formula & space group & case & functional & remark & result \\
\hline
gas-phase ligand-exchange intermediate (reactants Rh(CH$_{2}$CHCH$_{2}$)(CO)$_{2}$ + AlH$_{3}$, products RhH(CO)$_{2}$ + AlH$_{2}$(CH$_{2}$CHCH$_{2}$)) & - & singlet, with both the old and the new bonds & ωB97X-D3(BJ) & - & d(Rh–C) for the bond broken by the reaction 2.25 Å; Rh–C Mayer BO (bond cleaved in the reaction) 0.79; d(Al–H) for the bond broken by the reaction 1.83 Å; Al–H Mayer BO (bond cleaved in the reaction) 0.33; Rh–H distance (bond formed in the reaction) 1.66 Å; Mayer bond order (MBO) of the Rh–H bond created during the reaction 0.59 \\
single gas-phase pair of neutral La and W atoms & - & lowest electronic state found, spin-unrestricted & scalar-relativistic r²SCAN & - & total spin squared ⟨S²⟩ at an interatomic distance of 1.5 Å 0.75; total spin squared ⟨S²⟩ at an interatomic distance of 1.6 Å 0.75; total spin squared ⟨S²⟩ at an interatomic distance of 1.8 Å 1.51; total spin squared ⟨S²⟩ at an interatomic distance of 2 Å 1.77; total spin squared ⟨S²⟩ at an interatomic distance of 2.2 Å 3.90 \\
amorphous 1:3:2 indium-gallium-zinc oxide & - & Zn atom (bonded to 4 O; 3.35 Å from the defect) at an O vacancy (charge +2; the missing O was bonded to 3 Ga; nearest metals Ga at 1.7 Å, Ga at 1.9 Å, Zn at 3.1 Å, Zn at 3.3 Å and Ga at 3.4 Å) & r2SCAN meta-GGA & such values missed their lab check; a learned potential made the glass; includes a lasting rearrangement of the glass & ⁶⁷Zn NQCC (C_Q) 21.3 MHz; η$_{Q}$ 0.49 \\
methylated amorphous SiO$_{2}$ with 2.8 Si-CH$_{3}$/nm² and 1.4 OH/nm² (model of SiOCH) & - & reaction O-H* + SiH3(NSi2H6) → O-SiH2(NSi2H6)* + H2, 1.45 nm² cell, gas at 10 Pa & transition-state theory on optB88-vdW//r²SCAN+rVV10 & r2SCAN+rVV10 missed its lab check on sticking probabilities; one patch of a glass that a learned potential made; the slab may have a lower form; with estimated vibrations & base-10 logarithm of the unimolecular rate constant from the adsorbed state in s⁻¹ at 250 °C -1.9 \\
hydroxylated bixbyite In$_{2}$O$_{3}$(111) surface bearing 3.4 bridging OH/nm², after 0.6 OH/nm² were substituted by Cl & - & 1.78 nm² cell & r²SCAN+rVV10 & - & q_Cl from Bader charge analysis, averaged over added Cl with 2 In in the first coordination shell -0.69 e; d_Cl-In (avg.), added Cl bound to 2 In 2.711 Å \\
fluorine incorporated in place of oxygen in the amorphous InGaZnO$_{4}$ network & - & at an O site originally bonded to Ga at 1.89 Å, Zn at 1.95 Å, In at 2.12 Å, Fermi level at the conduction band minimum, against ½F2 and ½O2 & HSE06 hybrid DFT & a learned potential made the glass; not checked against measurements; one site in one model & formation energy in charge state +1 -0.87 eV; formation energy in charge state -1 1.80 eV \\
single gas-phase pair of neutral Ne and Kr atoms & - & lowest electronic state found, relative to the separate atoms & scalar-relativistic ωB97M-V & the same calculation in r2SCAN missed its lab check on noble gases' repulsion below 80 eV & pair interaction energy at an interatomic distance of 1.6 Å 8.940 eV; pair interaction energy at an interatomic distance of 1.8 Å 4.476 eV; pair interaction energy at an interatomic distance of 2 Å 2.165 eV; pair interaction energy at an interatomic distance of 2.2 Å 1.014 eV; pair interaction energy at an interatomic distance of 2.4 Å 0.457 eV; pair interaction energy at an interatomic distance of 2.6 Å 0.195 eV \\
amorphous 5:1:6 indium-gallium-zinc oxide & - & O atom (of a hydroxyl; neighbours In at 2.14 Å (which has 5 O), In at 2.20 Å (6 O), Zn at 2.47 Å (5 O); H at 0.994 Å; 0.99 Å from the defect) at interstitial H (charge +1; as a hydroxyl; nearest metals In at 2.5 Å, In at 2.7 Å, In at 2.7 Å, Zn at 2.8 Å and Zn at 3.0 Å), 1 eV broadening, energy scale calibrated to ZnO's measured peak & r²SCAN with a full core hole & such values missed their lab check; a learned potential made the glass & oxygen K-edge XAS onset (0.25 Mb cross-section threshold) 532.79 eV; O K-edge XAS centroid (528–548 eV) 539.40 eV; oxygen K-edge absorption peak energy (1st of 3 peaks) 534.2 eV; O K-edge photoabsorption peak location (no. 2 of 3) 538.6 eV; O K-edge XAS peak energy E$_{peak}$ (3rd of 3) 540.3 eV \\
Ni & Fm-3m & adsorbed atomic S on the (111) surface, unreconstructed, with the B step (close-packed, with a triangular microfacet), on the vicinal (332) surface with terraces 11.3 Å wide, one S per 7.3 Å of step, with S in the terrace's middle, in an hcp hollow, bonded to 3 Ni of the terrace & DFT (PBEsol) & converged only to about 0.04 eV & work-function shift Δφ with respect to the clean surface 0.02 eV \\
gaseous ReCl4 & - & - & PBE0-D3(BJ) & a ground state's spin is unsure & energy of the doublet relative to the quartet 21.0 kJ/mol \\
LaF$_{3}$ bulk & P-3c1 & etch reaction LaF3(s) + 2 Hhfac(g) → LaF(hfac)2(g) + 2 HF(g) & rev-vdW-DF2//r²SCAN+rVV10 & only r2SCAN+rVV10 has a lab check's verdict & energy of the overall reaction per atom removed 3.18 eV \\
gas-phase dissociative ionization e⁻ + SeMe(vinyl) → SeMe + C2H3⁺ + 2 e⁻ & - & - & PBE0-D3(BJ)//ωB97X-D3(BJ) & not checked against measurements & 0 K thermochemical limit for the reaction 11.81 eV \\
Si(111), with one H on each top Si atom & - & etch step (*Si)SiBr3 + HF(g) + H2O(g) → *SiH + H2O(g) + SiBr3F(g) (HF breaking the last Si-Si back bond, with H2O as the proton's relay), 1.15 nm² cell & ωB97M-V//r²SCAN+rVV10 & r2SCAN+rVV10 missed its lab check on barriers; a higher saddle may lie on the way; the saddle covers only a later part of the step & E(TS) − E(adsorbed state) 2.19 eV; energy of the TS referenced to the separated reactants 1.48 eV \\
gas-phase ion-pair formation e⁻ + InMe2(NSi2H6) → InMe(NSi2H6)⁺ + CH3⁻ + e⁻ & - & - & CCSD(T)//ωB97X-D3(BJ) & not checked against measurements & 0 K thermochemical limit for the reaction 9.00 eV \\
the gas-phase reaction Al(NH2)(NMe2)2 → Al(NMe2)2 + NH2 & - & - & a collision-limit estimate on r²SCAN-D4//PBE0-D3(BJ) & not checked against measurements & log10 k$_{∞}$ (s⁻¹), upper bound, 200 °C -27.9; log10 k$_{∞}$ (s⁻¹), upper bound, 300 °C -19.9; log10 k$_{∞}$ (s⁻¹), upper bound, 400 °C -14.2 \\
orthorhombic Sb$_{2}$Se$_{3}$ & Pnma, No. 62 & In replacing Sb, on the 4c site with 5 Se neighbours at a mean 2.84 Å, with the pure elements as reservoirs & r²SCAN+rVV10 with HSE06 band edges & not checked against measurements & formation energy with the Fermi level at midgap -0.53 eV; ground-state defect charge for E$_{F}$ − E$_{V}$ = E$_{g}$/2 0.00 e \\
bare Rh(111) slab & - & C atom (in CH3In; bonded to 3 H and In) of reacted InMe3 (split into CH3In (on Rh) and 2 × CH3 (on Rh)), coverage 1.01 per nm² & RPBE ΔSCF on r²SCAN+rVV10 geometries & its lab check passed, but had no case like this; other products may be lower; a charge-transfer final state, so the main line may lie higher & C 1s core-level binding energy (CLBE, Fermi-level reference, aligned to one measured peak) 283.78 eV \\
4H-SiC & - & F replacing C complexed with a C vacancy defect, 4H polytype, charge 0, spin 1/2, on the quasi-cubic site of C and the quasi-cubic site of C, about C1 symmetry, nucleus: C with 4 Si at 1.86 to 1.89 Å, 4.57 Å from the atom with the most spin & r²SCAN on HSE06 geometries & - & ∫(ρ↑ − ρ↓) dV over the atom's Voronoi cell 0.012 electrons \\
polar o-HfO$_{2}$ with 3.12% of the cations replaced by Mg and 1.56% of the O sites left vacant as compensation & - & clamped to the polar phase's (111) plane at -2% biaxial strain, in its own lowest orientation, one quasi-random Hf31MgO63 cell & HSE06 on r²SCAN+rVV10 geometries & not checked against measurements & relative energy (polar Pca2_1 film = 0) 0.0 meV per formula unit \\
gas-phase dissociative electron attachment e⁻ + MgCl(OSiMe3) → MgCl⁻ + OSiMe3 & - & - & B2GP-PLYP-D3(BJ)//ωB97X-D3(BJ) & not checked against measurements & 0 K thermochemical limit for the reaction 3.51 eV \\
Al$_{3}$Ti & I4/mmm, No. 139 & Ti on Al's site paired with one Al vacancy, D022 structure & RPBE + transition-state theory with r²SCAN vibrations & the same calculation in r2SCAN missed its lab check on diffusion in compounds; its lowest form is Ti vacancy plus 2 × Ti on Al's site; uses lower magnetic states in which it wasn't relaxed & log10 D$_{d}$ ∥ c (defect diffusivity in cm²/s, T = 300 °C) -16.9 \\
N on O's site in amorphous In-Ga-Zn oxide (In:Ga:Zn = 10:1:1) & - & at an O site originally bonded to In at 2.09 Å, In at 2.15 Å, In at 2.26 Å, In at 2.42 Å & HISS & a learned potential made the glass; not checked against measurements, and a related check on crystals missed; a single hole may be bound too weakly; one site in one model & trap depth E$_{c}$ − E$_{t}$ (0/-) 0.87 eV; acceptor ionization energy (0/-) 2.12 eV \\
aqueous-phase C$_{3}$H$_{5}$N$_{2}$⁺ & - & singlet, protonated at ring N ×2; ligand, in any protonation state: pyrazole & B3LYP-D4/C-PCM with no outer waters & - & r(N–H) for the most positive H 1.022 Å; zero-point energy (ZPE) 220.8 kJ mol⁻¹ \\
Ru(0001) (clean surface) & - & AlCl3 adsorbed on a full inhibitor layer of (dimethylamino)trimethylsilane (bound by SiMe3(NMe2) → SiC5H14N* + ½ H2; 1.9 per nm²), less one molecule per cell,, 1.57 nm² cell & r²SCAN+rVV10 & not checked against measurements & molecular adsorption energy (negative if bound) -2.95 eV \\